Computed values

formula	symmetry	theory	theoretical smallest direct band-gap energy E_g,dir [eV]
monoclinic Sr2YbTaO6	P21/c	HSE06	5.18